Calculated properties

Co3Zr on amorphous ZrO2 / DFT-r2SCAN (remark: a learned potential made the glass; this method failed a lab check: effective work function on HfO₂) / effective work function 4.01 eV
hexagonal Mg(0001) on cubic BaTe(100) / r2SCAN+rVV10 with HSE06 band edges (remark: this method failed a lab check: a barrier's change between two metals on one substrate) / electron barrier 0.432 eV / hole barrier 1.61 eV
Fm-3m Ar(100) on F-43m BP(100), fit 4 / r2SCAN+rVV10 with HSE06 band edges / valence offset (film less substrate) -4.84 eV / conduction offset (film less substrate) 3.62 eV
rock-salt KH(100) with a fcc Ag(100) overlayer, lattice match 2 / r2SCAN+rVV10 (remark: this method failed a lab check: work of separation) / work of separation 0.508 J/m²
Pt(111)/ZrSiO4(101) interface / r2SCAN+rVV10 with HSE06 band edges / electron barrier 4.11 eV
Pm-3m Ca3PN(110) on P3221 SiO2(10-11), fit 2 / r2SCAN+rVV10 / shortest distance across 1.67 Å
Fm-3m Pt(100) on Fm-3m HgPo(100) / r2SCAN+rVV10 / work of separation 2.78 J/m² / shortest distance across 2.67 Å / contact potential 1.07 eV
monoclinic Zn2V2O7(021) with a tetragonal Si3Ge(112) [diamond structure (110)] overlayer / r2SCAN+rVV10 / work of separation 1.71 J/m² / shortest distance across 1.66 Å / interface dipole -0.684 eV
bcc Ta(110) with a η′-Cu6Sn5(001) overlayer / r2SCAN+rVV10 / work of separation 3.28 J/m² / shortest distance across 2.53 Å / contact potential -0.530 eV
tetragonal InGaP2(100) [zincblende (110)] with a hexagonal SrAgP(10-10) overlayer / r2SCAN+rVV10 / work of separation 0.655 J/m² / shortest distance across 2.35 Å / interface dipole -1.04 eV
rhombohedral ordered ScTe0.5S0.5 (R3m) / DFT-r2SCAN / energy given off on taking up solid Mg 0.00 eV per Mg atom / mass that the first step takes up as Mg 0.0 %
cubic CaSe(100) with a hexagonal C(0001) overlayer / r2SCAN+rVV10 (remark: this method failed a lab check: work of separation) / work of separation 0.310 J/m²
AuCu3-type TmIn3(100) with a cubic TaC(100) overlayer / r2SCAN+rVV10 / work of separation 2.34 J/m² / shortest distance across 2.43 Å / contact potential 0.0615 eV
rhombohedral Ta2NiBe16 (R3m) / DFT-r2SCAN / net moment 0.00 μB per atom
cubic AgSbF6(110)/cubic InSb(110) heterointerface / r2SCAN+rVV10 with HSE06 band edges / valence offset (film less substrate) -2.75 eV / conduction offset (film less substrate) 0.497 eV
P63/mcm Ta5N6(0001) on Im-3m W(111) / r2SCAN+rVV10 / work of separation 3.66 J/m² / shortest distance across 2.09 Å / contact potential -0.273 eV